First-principles data

non-crystalline SiO2 with 4.1 surface OH groups per square nanometer, reaction C10H23Si* + H2 → C10H24Si + H* at a full inhibitor layer of (dimethylamino)dimethyl(octyl)silane (bound by SiMe2(nOct)(NMe2) + H* → SiC10H23* + C2H7N; 2.8 per nm²), slab cell with a surface area of 1.45 nm² / HSE06-D3(BJ)//r2SCAN+rVV10 (remark: r2SCAN+rVV10 missed its lab check on layers' densities and losses; crowded by its periodic images; one patch of a glass that a learned potential made; the reference surface relaxed to a lower form; the slab has a lower form) / activation barrier from the adsorbed state 2.46 eV / TS energy relative to separated reactants 2.43 eV
TiN(100) (clean surface), reaction 4 PC8H18O3* → P2C16H34O5* + PC8H19O3* + PC8H17O3* + H2O* at a full inhibitor layer of octylphosphonic acid (bound by OctPO3H2 → PC8H18O3* + ½ H2; 5.0 per nm²), slab cell with a surface area of 1.78 nm² / rev-vdW-DF2//r2SCAN+rVV10 (remark: r2SCAN+rVV10 missed its lab check on layers' densities and losses; a higher saddle may lie on the way; other bonds change too; the saddle may be that of another motion) / energy barrier to reaction 1.80 eV
H-terminated Si0.5Ge0.5(100)-(2×1) (one H per dimer atom), reaction PH2(tBu) → PH2* + tBu* (opening one of the surface's Si-Ge bonds; PH2(tBu) = (tert-butyl)phosphine), slab cell with a surface area of 1.22 nm² / rev-vdW-DF2//r2SCAN+rVV10 (remark: r2SCAN+rVV10 missed its lab check on barriers; a lower path may exist; one random arrangement of the alloy) / activation barrier from the adsorbed state 2.04 eV / TS energy relative to separated reactants 1.69 eV
non-crystalline InGaZnO4 with 6.9 surface OH groups per square nanometer, reaction O-H* + RuO4 → O-RuO3(OH)*, slab cell with a surface area of 1.16 nm² / optB88-vdW//r2SCAN+rVV10 (remark: r2SCAN+rVV10 missed its lab check on barriers; its electronic state is in doubt; one patch of a glass that a learned potential made; the slab has a lower form) / activation barrier from the adsorbed state 1.21 eV / TS energy relative to separated reactants 0.39 eV
Mo(110)-(2×1)-O (0.5 ML, threefold hollow sites), reaction MoCl5 → MoCl4* + Cl* at a full inhibitor layer of butanethiol (bound by BuSH → C4H9S* + ½ H2; 5.0 per nm²), less one molecule per cell,, slab cell with a surface area of 1.82 nm² / optB88-vdW//r2SCAN+rVV10 (remark: not checked against measurements; an unconfirmed saddle; the adsorbed precursor is ionized, so this holds only at about one per cell; the reference layer relaxed to a lower form) / activation barrier from the adsorbed state 0.20 eV
Si3N4 (amorphous, 4.3 F and 4.3 NH per nm² of surface), reaction Ru(dmbd)(CO)3 → RuC9H10O3* (in which the surface's Si-N bond parts; Ru(dmbd)(CO)3 = tricarbonyl(2,3-dimethylbutadiene)ruthenium), slab cell with a surface area of 1.16 nm² / ωB97M-V//r2SCAN+rVV10 (remark: r2SCAN+rVV10 missed its lab check on barriers; its edge-sharing tetrahedra may be unusually reactive; one patch of a glass that a learned potential made; the slab has a lower form) / activation barrier from the adsorbed state 2.33 eV / TS energy relative to separated reactants 1.45 eV
hydroxylated m-HfO2(-111) (2.3 terminal OH/nm², 2.3 bridging OH/nm²), reaction Ru(tmm)(CO)3 → Ru(tmm)(CO)2* + CO (Ru(tmm)(CO)3 = tricarbonyl(trimethylenemethane)ruthenium), slab cell with a surface area of 1.31 nm² / rev-vdW-DF2//r2SCAN+rVV10 (remark: r2SCAN+rVV10 missed its lab check on barriers) / activation barrier from the adsorbed state 1.47 eV / TS energy relative to separated reactants 0.81 eV
Si(100)-(2×1), with one NH2 and one H on each dimer, and every NH2 on the same side of the row, reaction N-H* + HfCl4 → N-HfCl3* + HCl, 1.18 nm² cell / rev-vdW-DF2//r2SCAN+rVV10 (remark: r2SCAN+rVV10 missed its lab check on barriers) / activation barrier from the adsorbed state 0.98 eV / TS energy relative to separated reactants -0.62 eV